Simulation summary

monoclinic Cs₃BaBiZrTe₃ (P2₁/c, monoclinic) by DFT-r2SCAN -> D_calc 4.40 g/cm³, decomposition energy (negative if stable) 96 meV/atom, cohesive energy (E_coh) 3.29 eV atom⁻¹